Compound  Space group  Case  Functional  Volume per atom [Å³ per atom]
Cd4Zn3S5Te2  R3m  -  Stillinger-Weber (force field)  24.7
PbSnSSe  R3m  at 1 GPa  r2SCAN+SOC  26.5
SrNi2Si2  I4/mmm  -  DFT (r2SCAN)  16.7
Al5In3  Amm2  -  DFT-PBEsol  21.1
Pb2Hg2Se3Te  P3m1  -  DFT (r2SCAN)  35.5
CdZn6S7  R3m  -  DFT-PBEsol  19.9
CaO4Br2  Ccce  -  r2SCAN+D3(BJ)  15.5
InBiO4  Cmcm  -  hybrid DFT (HSE06)  15.4